{"formula": "atomic C adsorbed on Mo(321)", "xc": "rev-vdW-DF2", "shortest C–Mo bond length between adsorbate and surface [angstrom]": 2.08}